Computed values

A sheet of PbFI (under +1.5% of biaxial strain in its plane) was studied in PW91, where its ionization energy equals 6.67 eV.
a TaNbO5(010) slab in No. 8 (5.8 Å slab) was studied in DFT-PBEsol, where its ionization energy equals 6.20 eV.
Within DFT-HSE06, an ordered AlP0.5Sb0.5(11-20) slab in No. 160 (4.1 Å slab) is found to have an ionization energy of 6.01 eV.
A sheet of Ge2SbAlS5 in P3m1 (1 layer) was studied in HSE06@PBE (remark: doubtful), where its ionization energy equals 5.05 eV.
Within DFT-PBEsol, a wurtzite AlP(10-10) slab in No. 186 (6.7 Å slab) is found to have an ionization energy of 5.77 eV.
a SrCu2O3(100) slab in No. 65 (7.8 Å slab) was studied in DFT-r2SCAN, where its ionization energy equals 4.31 eV.
Within SCAN, a 2D form of As2Se3 in No. 12 (layer count 4) is found to have an ionization energy of 5.30 eV.
Within rev-vdW-DF2, a 2D form of BN in No. 42 (layer count 1) is found to have an ionization energy of 5.97 eV.
Within DFT-PBE, a zinc blende TiC(110) slab in No. 216 (8.4 Å slab) is found to have an ionization energy of 3.44 eV.
A 2D form of MoSSe in No. 186 (layer count 1) was studied in DFT-r2SCAN (remark: doubtful), where its ionization energy equals 5.46 eV.
Within optB88-vdW, a zinc blende Si0.5Ge0.5(110) slab (slab thickness 5.9 Å, H-passivated) is found to have an ionization energy of 4.84 eV.
Within DFT-HSE06, an ordered In0.4Ga0.4Al0.2Sb(11-20) slab in No. 160 (6.8 Å slab) is found to have an ionization energy of 5.01 eV.